According to MACE-MPA-0 (machine-learned potential), Nb4CrMoB4 (P4/m) (in the unit cell of Nb4CrCuB4) has a bulk modulus B of 366 GPa.
At the DFT (PBEsol) level, Ta3MoN2 (P3m1) shows a bulk modulus B of 284 GPa.
According to vdW-DF-cx, GeSiO4 (Fdd2) (uniaxial [001] strain of +3%, laterally clamped) has an electron effective mass of 0.55 m0.
At the HSE06 hybrid DFT level, KBiSTe (R3m) (50% unlike-species pairs, R3m ordering) shows a volumetric mass density of 5.259 g/cm³, a mean NN distance of 2.944 Å, a unit-cell parameter a of 8.888 Å and a unit-cell parameter c of 22.58 Å.
At the DFT (PBEsol) level, an isolated sheet of WSeTe (remark: doubtful) shows a CBM depth below vacuum of 3.20 eV.
At the r2SCAN meta-GGA level, rutile (TiO2) shows a max. Γ phonon freq. (computed cell) of 811.6 cm⁻¹.
According to DFT (PBEsol), Sc4ZrN (C2/c) has a formation energy from the elements of -0.64 eV/atom.
According to HSEsol, In4Al2P5As (P3m1) (-1.6% equibiaxial strain in (0001)) has a calculated E_g (direct) of 1.457 eV.